{"formula": "Sn2La4N", "sg": "I4/mmm", "xc": "DFT (r2SCAN)", "DOS(EF) (with SOC) [per eV per atom]": 0.69}
{"formula": "Tl3CdLi8", "sg": "Cm", "xc": "DFT (r2SCAN)", "L* (CIELAB colour)": 78, "CIELAB a*": 7, "colour coordinate b*": 10, "chroma C*": 12}
{"formula": "SrCu3O4", "sg": "P4/mmm", "xc": "DFT (r2SCAN)", "bulk modulus K [GPa]": 99}
{"formula": "Cs2Co3FeF12", "sg": "R-3m", "xc": "r2SCAN+U", "ΔEf [eV atom⁻¹]": -2.6}